When the initial uptake of (benzene)(1,3-cyclohexadiene)ruthenium after the inhibitor acetic acid (100 Pa; a layer with a one-molecule gap in each cell wherever it stays, which leaves SiOCH with none) on uncovered Ru(0001) compared with a SiOCH surrogate, methylated amorphous SiO$_2$ carrying 2.8 Si-bound CH$_3$ and 1.4 OH per nm² (under 10 Pa of precursor) is calculated with transition-state theory on rev-vdW-DF2//r²SCAN+rVV10 (no better than guessing on published processes) (remark: this method missed its lab check on sticking probabilities; first steps on ideal surfaces, not a film's selectivity; one patch of a glass that a learned potential made; the limits are for a further step that takes 1 s or no time; the slab may have a lower form; this approach missed its lab check on selectivity; uptake on Ru(0001) is rough; uptake on SiOCH may be too low), the lower bound on log10 of the ratio of uptake rates, Ru(0001) to SiOCH, at 150 °C is -18.1, the lower bound on log10 of the ratio of uptake rates, Ru(0001) to SiOCH, at 250 °C is -14.4, the lower bound on log10 of the ratio of uptake rates, Ru(0001) to SiOCH, at 350 °C is -11.8, the upper limit of the log10 uptake-rate ratio Ru(0001)/SiOCH at 150 °C is -14.7, the upper limit of the log10 uptake-rate ratio Ru(0001)/SiOCH at 250 °C is -9.2 and the upper limit of the log10 uptake-rate ratio Ru(0001)/SiOCH at 350 °C is -5.3.